Calculated properties

According to r²SCAN+rVV10 on rev-vdW-DF2 geometries, an ordered monolayer of the carboxylic acid C5H10O2 (R-COOH → RCOO* + ½ H2, R = butyl) on pristine NiAl(110) (3.46 molecules per nm², 2 per cell) (remark: not checked against measurements) has a reaction energy per molecule (from the uncoated surface and the gas, negative if favourable) of -1.74 eV and a work function of the uncoated surface of 4.86 eV. According to BEEF-vdW on rev-vdW-DF2 geometries, an ordered monolayer of the carboxylic acid C7H6O2 (R-COOH → RCOO* + ½ H2, R = phenyl) on bare θ-TaN(0001), ending in Ta (3.84 molecules per nm², 2 per cell) (remark: not checked against measurements; the uncoated surface has a lower, rebuilt form; a carboxylate has bent over, and binds through its carbon too; a ring has leant over, and binds through its carbons) has a reaction energy per molecule (from the uncoated surface and the gas, negative if favourable) of -2.90 eV. According to r²SCAN+rVV10 on rev-vdW-DF2 geometries, an ordered monolayer of the phosphonic acid C12H27O3P (R-PO(OH)2 → RPO3* + H2, R = dodecyl) on bare Pt(111) (5 molecules per nm², 1 per cell) (remark: not checked against measurements) has a reaction energy per molecule (from the uncoated surface and the gas, negative if favourable) of -0.96 eV and a work function of the uncoated surface of 5.84 eV. At the rev-vdW-DF2 level, an ordered monolayer of the phosphonic acid C12H11O3P (R-PO(OH)2 → RPO3H* + H*, R = biphenyl-4-yl, H* on a surface anion) on bare rutile TiO2(110) (3.49 molecules per nm², 2 per cell) (remark: not checked against measurements; sensitive to the slab's thickness; protons moved, so the layer isn't quite the equation's product) shows a reaction energy per molecule (from the uncoated surface and the gas, negative if favourable) of -2.98 eV and a reaction energy per area (from the uncoated surface and the gas, negative if favourable) of -10.4 eV/nm². At the rev-vdW-DF2 level, an ordered monolayer of the alcohol C4H10O (R-OH → RO* + H*, R = butyl, H* on a surface anion) on pristine AlN(10-10) (4.32 molecules per nm², 2 per cell) (remark: not checked against measurements) shows a reaction energy per molecule (from the uncoated surface and the gas, negative if favourable) of -3.38 eV and a reaction energy per area (from the uncoated surface and the gas, negative if favourable) of -14.6 eV/nm². At the BEEF-vdW on rev-vdW-DF2 geometries level, an ordered monolayer of C6H6O (R-OH → RO* + ½ H2, R = phenyl) on clean Mo(110) (4.77 molecules per nm², 2 per cell) (remark: not checked against measurements) shows a reaction energy per molecule (from the uncoated surface and the gas, negative if favourable) of -1.58 eV and a work function of the uncoated surface of 4.80 eV. According to optB88-vdW on rev-vdW-DF2 geometries, an ordered monolayer of the carboxylic acid C8H8O2 (R-COOH → RCOO* + ½ H2, R = benzyl) on bare Ir(111) (5.24 molecules per nm², 2 per cell) (remark: not checked against measurements; a thicker slab probably binds a little more strongly) has a reaction energy per molecule (from the uncoated surface and the gas, negative if favourable) of -1.19 eV. According to r²SCAN+rVV10 on rev-vdW-DF2 geometries, an ordered monolayer of the carboxylic acid C8H8O2 (R-COOH → RCOO* + H*, R = benzyl, H* on a surface anion) on clean wurtzite ZnO(10-10) (2.98 molecules per nm², 1 per cell) (remark: not checked against measurements) has a reaction energy per molecule (from the uncoated surface and the gas, negative if favourable) of -2.95 eV. According to optB88-vdW on rev-vdW-DF2 geometries, an ordered monolayer of the amine C10H6F17N (R-NH2 → RNH2*, R = 1H,1H,2H,2H-perfluorodecyl) on clean Ag(111) (2.32 molecules per nm², 1 per cell) (remark: not checked against measurements) has a reaction energy per molecule (from the uncoated surface and the gas, negative if favourable) of -1.73 eV. According to optB88-vdW on rev-vdW-DF2 geometries, an ordered monolayer of the sulfonic acid C4H10O3S (R-SO3H → RSO3* + ½ H2, R = butyl) on clean Au(111) (3.92 molecules per nm², 2 per cell) (remark: not checked against measurements; without the herringbone reconstruction) has a reaction energy per molecule (from the uncoated surface and the gas, negative if favourable) of -0.60 eV. According to rev-vdW-DF2, an ordered monolayer of the thiol C11H25NS (R-SH → RS* + H*, R = 11-aminoundecyl, H* on a surface anion) on bare rutile SnO2(110) (4.66 molecules per nm², 2 per cell) (remark: not checked against measurements; sensitive to the slab's thickness) has a reaction energy per molecule (from the uncoated surface and the gas, negative if favourable) of -2.16 eV and a reaction energy per area (from the uncoated surface and the gas, negative if favourable) of -10.1 eV/nm². According to optB88-vdW on rev-vdW-DF2 geometries, an ordered monolayer of the sulfonic acid C4H10O3S (R-SO3H → RSO3* + H*, R = butyl, H* on a surface anion) on bare tetragonal SrTiO3(001), SrO-ended (3.3 molecules per nm², 1 per cell) (remark: not checked against measurements) has a reaction energy per molecule (from the uncoated surface and the gas, negative if favourable) of -3.45 eV. According to r²SCAN+rVV10 on rev-vdW-DF2 geometries, an ordered monolayer of the thiol C11H22S (R-SH → RS* + ½ H2, R = undec-10-enyl) on pristine TiN(100) (3.74 molecules per nm², 1 per cell) (remark: not checked against measurements) has a reaction energy per molecule (from the uncoated surface and the gas, negative if favourable) of -2.17 eV and a work function of the uncoated surface of 2.80 eV. According to BEEF-vdW on rev-vdW-DF2 geometries, an ordered monolayer of the carboxylic acid C13H26O2 (R-COOH → RCOO* + H*, R = dodecyl, H* on a surface anion) on pristine MgO(100) (3.25 molecules per nm², 2 per cell) (remark: not checked against measurements) has a reaction energy per molecule (from the uncoated surface and the gas, negative if favourable) of -1.92 eV. At the optB88-vdW on rev-vdW-DF2 geometries level, an ordered monolayer of the carboxylic acid C5H10O2 (R-COOH → RCOO* + H*, R = butyl, H* on a surface anion) on bare β-Ga2O3(010) (1.46 molecules per nm², 1 per cell) (remark: not checked against measurements; the uncoated surface has a lower, rebuilt form) shows a reaction energy per molecule (from the uncoated surface and the gas, negative if favourable) of -3.63 eV. At the r²SCAN+rVV10 on rev-vdW-DF2 geometries level, an ordered monolayer of the carboxylic acid C11H5F17O2 (R-COOH → RCOO* + ½ H2, R = 1H,1H,2H,2H-perfluorodecyl) on bare WC(0001), ending in W (3.42 molecules per nm², 1 per cell) (remark: not checked against measurements; a carboxylate has bent over, and binds through its carbon too) shows a reaction energy per molecule (from the uncoated surface and the gas, negative if favourable) of -2.67 eV. At the optB88-vdW on rev-vdW-DF2 geometries level, an ordered monolayer of the alkyne C20H38 (R-C≡CH → RCC* + ½ H2, R = octadecyl) on clean Ni(111) (4.81 molecules per nm², 1 per cell) (remark: not checked against measurements) shows a reaction energy per molecule (from the uncoated surface and the gas, negative if favourable) of -3.71 eV. At the rev-vdW-DF2 level, an ordered monolayer of the carboxylic acid C7H6O2 (R-COOH → RCOO* + ½ H2, R = phenyl) on bare Nb(110) (3.72 molecules per nm², 2 per cell) (remark: not checked against measurements; a carboxylate has bent over, and binds through its carbon too) shows a reaction energy per molecule (from the uncoated surface and the gas, negative if favourable) of -3.43 eV and a reaction energy per area (from the uncoated surface and the gas, negative if favourable) of -12.8 eV/nm². At the optB88-vdW on rev-vdW-DF2 geometries level, an ordered monolayer of the alkene C9H10 (Si-H* + R-CH=CH2 → Si-CH2CH2R*, R = benzyl) on Si(100)-(2×1), with one H on each dimer atom (3.38 molecules per nm², 2 per cell) (remark: not checked against measurements) shows a reaction energy per molecule (from the uncoated surface and the gas, negative if favourable) of -1.97 eV. At the optB88-vdW on rev-vdW-DF2 geometries level, an ordered monolayer of the thiol C7H8S (R-SH → RS* + H*, R = benzyl, H* on a surface anion) on bare α-Al2O3(0001) slab (2.56 molecules per nm², 1 per cell) (remark: not checked against measurements) shows a reaction energy per molecule (from the uncoated surface and the gas, negative if favourable) of -2.51 eV. At the BEEF-vdW on rev-vdW-DF2 geometries level, an ordered monolayer of the phosphonic acid C18H39O3P (R-PO(OH)2 → RPO3H* + ½ H2, R = octadecyl) on bare Al(111) (3.63 molecules per nm², 1 per cell) (remark: not checked against measurements; a thicker slab binds a little more weakly) shows a reaction energy per molecule (from the uncoated surface and the gas, negative if favourable) of -3.35 eV. At the r²SCAN+rVV10 on rev-vdW-DF2 geometries level, an ordered monolayer of the carboxylic acid C7HF5O2 (R-COOH → RCOO* + H*, R = pentafluorophenyl, H* on a surface anion) on bare Cu2O(111) (3.23 molecules per nm², 2 per cell) (remark: not checked against measurements; a non-stoichiometric surface may be more stable; includes a rearrangement of the surface) shows a reaction energy per molecule (from the uncoated surface and the gas, negative if favourable) of -2.18 eV. At the optB88-vdW on rev-vdW-DF2 geometries level, an ordered monolayer of the amine C6H7N (R-NH2 → RNH2*, R = phenyl) on bare β-Mo2N(001) (3.69 molecules per nm², 2 per cell) (remark: not checked against measurements; r2SCAN+rVV10's magnetism here may be an artefact; the uncoated surface has a lower, rebuilt form; a ring has leant over, and binds through its carbons) shows a reaction energy per molecule (from the uncoated surface and the gas, negative if favourable) of -1.62 eV. According to BEEF-vdW on rev-vdW-DF2 geometries, an ordered monolayer of C6H6O (R-OH → RO* + H*, R = phenyl, H* on a surface anion) on bare hexagonal La2O3(0001) (2.99 molecules per nm², 2 per cell) (remark: not checked against measurements; includes a rearrangement of the surface) has a reaction energy per molecule (from the uncoated surface and the gas, negative if favourable) of -1.39 eV. At the optB88-vdW on rev-vdW-DF2 geometries level, an ordered monolayer of the phosphonic acid C11H25O4P (R-PO(OH)2 → RPO3H* + ½ H2, R = 11-hydroxyundecyl) on clean Rh(111) (4.02 molecules per nm², 1 per cell) (remark: not checked against measurements) shows a reaction energy per molecule (from the uncoated surface and the gas, negative if favourable) of -2.94 eV. At the BEEF-vdW on rev-vdW-DF2 geometries level, an ordered monolayer of the phosphonic acid C11H23O3P (R-PO(OH)2 → RPO3H* + H*, R = undec-10-enyl, H* on a surface anion) on bare GaN(10-10) (3.04 molecules per nm², 1 per cell) (remark: not checked against measurements; protons moved, so the layer isn't quite the equation's product) shows a reaction energy per molecule (from the uncoated surface and the gas, negative if favourable) of -5.39 eV. At the BEEF-vdW on rev-vdW-DF2 geometries level, an ordered monolayer of the alkene C14H28 (C-H* + R-CH=CH2 → C-CH2CH2R*, R = dodecyl) on H-passivated diamond(111) surface, with every outermost C atom capped by one H (5.21 molecules per nm², 2 per cell) (remark: not checked against measurements) shows a reaction energy per molecule (from the uncoated surface and the gas, negative if favourable) of -0.70 eV. According to r²SCAN+rVV10 on rev-vdW-DF2 geometries, an ordered monolayer of the thiol C6HF5S (R-SH → RS* + ½ H2, R = pentafluorophenyl) on clean W(110) (4.04 molecules per nm², 2 per cell) (remark: not checked against measurements) has a reaction energy per molecule (from the uncoated surface and the gas, negative if favourable) of -2.88 eV and a work function of the uncoated surface of 5.02 eV. At the rev-vdW-DF2 level, an ordered monolayer of the silanetriol C6H7F9O3Si (O-H* + R-Si(OH)3 → O-Si(OH)2R* + H2O, R = 1H,1H,2H,2H-perfluorohexyl) on OH-terminated 4H-SiC(0001), one OH per outermost Si atom (3.49 molecules per nm², 2 per cell) (remark: not checked against measurements; on the hexagonally stacked one of this polytype's two terraces; the silanes aren't cross-linked) shows a reaction energy per molecule (from the uncoated surface and the gas, negative if favourable) of -0.97 eV and a reaction energy per area (from the uncoated surface and the gas, negative if favourable) of -3.4 eV/nm². At the r²SCAN+rVV10 on rev-vdW-DF2 geometries level, an ordered monolayer of C6H6O (R-OH → RO* + H*, R = phenyl, H* on a surface anion) on bare rutile GeO2(110) (4.2 molecules per nm², 3 per cell) (remark: not checked against measurements; sensitive to the slab's thickness; protons moved, so the layer isn't quite the equation's product) shows a reaction energy per molecule (from the uncoated surface and the gas, negative if favourable) of -1.63 eV. According to rev-vdW-DF2, an ordered monolayer of the phosphonic acid C10H6F17O3P (R-PO(OH)2 → RPO3H* + ½ H2, R = 1H,1H,2H,2H-perfluorodecyl) on clean Ru(0001) (3.17 molecules per nm², 2 per cell) (remark: not checked against measurements) has a reaction energy per molecule (from the uncoated surface and the gas, negative if favourable) of -2.63 eV, a reaction energy per area (from the uncoated surface and the gas, negative if favourable) of -8.4 eV/nm² and a work function of the uncoated surface of 5.34 eV. At the r²SCAN+rVV10 on rev-vdW-DF2 geometries level, an ordered monolayer of the alcohol C18H38O (R-OH → RO* + ½ H2, R = octadecyl) on bare RuAl(110) (5.32 molecules per nm², 2 per cell) (remark: not checked against measurements; r2SCAN+rVV10's magnetism here may be an artefact) shows a reaction energy per molecule (from the uncoated surface and the gas, negative if favourable) of -2.57 eV and a work function of the uncoated surface of 4.81 eV.